When intermetallic TiZn₆(0001) in R-3m, no. 166 (20.7 Å film) is calculated with HSE06 hybrid DFT, the calculated electronic band gap is 0.00 eV.
We ran LDA+SOC on the bismuth scandium telluride BiScTe₃ in R3m, no. 160 (remark: doubtful: it includes the strain energy of another functional's geometry) and found that its formation energy per atom is -0.32 eV/atom.
When a (11-20) slab of manganese nickel fluoride MnNiF₆ in R-3, no. 148 (9.9 Å film) is calculated with PBEsol+DMFT, the max. long-lived d moment (PM state) is 2.958 Bohr magnetons and the maximum instantaneous local moment of a d shell is 3.079 Bohr magnetons.
We ran r2SCAN+rVV10 on ZrTeS4 in P2/m (remark: doubtful) and found that its electron band mass is 0.28 m_0.
When a (0001)-oriented film of intermetallic V₄Mo (about 9 Å thick ({111} on the underlying cubic axes), with Ti for the outermost V) is calculated with r2SCAN meta-GGA (remark: doubtful), the work function φ is 3.23 eV.
We ran HISS on a (11-20) slab of lanthanum iridium germanide LaIrGe in P6₃/mmc, no. 194 (6.4 Å film) (remark: doubtful: it includes the strain energy of another functional's geometry) and found that its surface energy per unit area is 1.43 J/m^2.
We ran DFT (PBEsol) on intermetallic TaW₃Mo₄(100) in Immm, no. 71 (7.9 Å film) and found that its work function φ is 4.24 eV.
We ran HSE06 hybrid DFT on a neutral Zn-site vacancy in intermetallic SrZn₂Al₆ in P4/mmm, no. 123 (36-atom cell, from the pure elements) (remark: doubtful: it includes the strain energy of another functional's geometry) and found that its formation energy is 0.68 eV.